First-principles data

compound & space group & system & functional & remark & result \\
\hline
beta-N4Si3 & - & Pt(i) center, net spin 1 μB at charge -1 and 0 μB at charge -2 & HISS & one charge is never the lowest (negative U); such values missed their lab check & reorganization energy in charge state -1, from the optimized geometry of charge state -2 0.95 eV; HR factor, q = -1, starting at the q = -2 geometry 16; effective mode energy in charge state -1, one-dimensional -1/-2 configuration coordinate 52 meV; reorganization energy in charge state -2, from the optimized geometry of charge state -1 0.99 eV; HR factor, q = -2, starting at the q = -1 geometry 16; effective mode energy in charge state -2, one-dimensional -1/-2 configuration coordinate 55 meV \\
hexagonal GaN & - & Ni(Ga) center, net spin 3 μB at charge 0 and 2 μB at charge -1 & HISS & such values missed their lab check & reorganization energy in charge state 0, from the optimized geometry of charge state -1 0.60 eV; HR factor, q = 0, starting at the q = -1 geometry 9.1; effective mode energy in charge state 0, one-dimensional 0/-1 configuration coordinate 61 meV; reorganization energy in charge state -1, from the optimized geometry of charge state 0 0.62 eV; HR factor, q = -1, starting at the q = 0 geometry 9.6; effective mode energy in charge state -1, one-dimensional 0/-1 configuration coordinate 59 meV \\
low quartz (O2Si) & - & Fe(i) center, net spin 3 μB at charge +1 and 4 μB at charge 0, in a metastable form at charge +1 & DD-r2SCAN & such values missed their lab check & reorganization energy in charge state +1, from the optimized geometry of charge state 0 3.83 eV \\
monoclinic HfO2 & P21/c & Os on Hf's site, net spin 1 μB at charge +3 and 2 μB at charge +2 & DFT (r2SCAN) & from an extrapolated curve; such values missed their lab check & reorganization energy in charge state +3, from the optimized geometry of charge state +2 0.65 eV; HR factor, q = +3, starting at the q = +2 geometry 16 \\